Computed values

| compound | space group | case | method | remark | mean in-plane true stress σ∥ (biaxial ε = 26%) [GPa] |
|---|---|---|---|---|---|
| cubic Al3Sc (scandium trialuminide) | Pm-3m, no. 221 | L1₂, equal biaxial tensile strain within (110), zero stress normal to the plane | RPBE | past the first instability in r2SCAN | 13.3 |